Calculated properties

Task: estimate the r2SCAN+rVV10 result for Ag2I3Br (space group #2).
Answer: highest zone-centre line's slope with pressure 4.40 cm⁻¹ per GPa, highest zone-centre line's Grüneisen parameter 0.60, highest Raman-active line's slope with pressure 4.09 cm⁻¹ per GPa, least Grüneisen parameter of a zone-centre line above 50 cm⁻¹ 0.59, bulk modulus under hydrostatic pressure 23 GPa and highest vibration at Γ, without the longitudinal shift 165 cm⁻¹